Computed values

Cd3Te2Cl2 (space group I2_13), keeping the Hg3Te2Cl2 lattice by PBE0-1/3+SOC => computed band gap 3.46 eV
In2Ga3P3As2 (space group R3m) by PBEsol => elastic constant C44 33.68 GPa, Poisson's ratio (Hill average) 0.267, Vickers hardness (empirical estimate) 5.799 GPa, longitudinal speed of sound in a polycrystal 4.976 km/s, transverse speed of sound in a polycrystal 2.806 km/s, elastic Debye temperature 325.8 K
HfRuTiSi2 (space group I-4m2) by MACE-MPA-0 (machine-learned potential) => energy of formation -0.71 eV per atom
LiAg3In2Cl6 (space group C2) by HSEsol (remark: doubtful: it includes the strain energy of another functional's geometry) => energy of mixing from Li2InCl3 and Ag2InCl3 in the Immm structure 2.098 meV/atom